First-principles data

Formula, Space group, Functional, Result
rhombohedral ordered Mg1.5Zn3.5Ag, "R-3m, no. 166", DFT (r2SCAN), CIELAB lightness L* 89; CIELAB red-green coordinate a* -1; b* coordinate in CIELAB colour space -1; chroma C* 1
tetragonal Bi2PrO4Br, "P4/mmm, no. 123", DFT (r2SCAN), m_e* in the ab plane 0.23 m₀; effective mass of electrons along the crystallographic c axis 0.58 m₀
HfZr3, Pmmn, DFT (r2SCAN), electronic DOS at the Fermi energy 0.74 per eV per atom
orthorhombic Ag5NiMg6, "Immm, no. 71", DFT (r2SCAN), NN Mg–Ni separation 2.71 Å; NN Mg–Ag separation 2.78 Å
antiperovskite Mn3PdN, Pm-3m, DFT (r2SCAN), Drude plasma frequency 3.06 eV; rms electron group velocity at E_F 3.38 ×10⁵ m/s; ρ_0 × λ 18.9 ×10⁻¹⁶ Ω m²
Na3Pu2Cl8, C2/m, r²SCAN+rVV10, energy above the convex hull 98 meV per atom; cohesive energy 3.90 eV/atom; mass density 3.92 g/cc; DFT+SOC formation energy -2.223 eV/atom
triclinic OsHBrCl6, "P1, no. 1", hybrid DFT (HSE06), theoretical E_g (direct) 1.33 eV
orthorhombic IrMnBi2O8, "Cmmm, no. 65", r²SCAN+U, magnitude of the Mn quadrupole coupling constant 9.61 MHz; maximum manganese nuclear quadrupole resonance (NQR) frequency 2.83 MHz
rhombohedral NiTi3V2P6O24, "R3, no. 146", r²SCAN+U, depth of the other spin channel's band edge below the valence band maximum 1.85 eV; width of the fully spin-polarized energy window above the CBM 0.13 eV
monoclinic C4H6O3S2, "P21/c, no. 14", r²SCAN+rVV10 shifted to the HSE06 gap, n(0) 1.77; ε_∞ 3.15; n(589 nm) 1.82; long-wavelength refractive-index anisotropy 0.245; Δn at 589 nm 0.285; Abbe number (ν_d) 23
trigonal AgTlTeCl6, "P312, no. 149", hybrid DFT (HSE06), theoretical E_g (direct) 3.23 eV; theoretical E_g^SOC 2.58 eV; theoretical smallest direct gap including spin–orbit coupling (SOC) 2.95 eV
orthorhombic Al4AgRhY2, "Amm2, no. 38", DFT (r2SCAN), average atomic basin volume of yttrium from Bader analysis 16.1 Å^3; average atomic basin volume of rhodium from Bader analysis 32.8 Å^3; average atomic basin volume of silver from Bader analysis 29.6 Å^3; average atomic basin volume of aluminum from Bader analysis 14.8 Å^3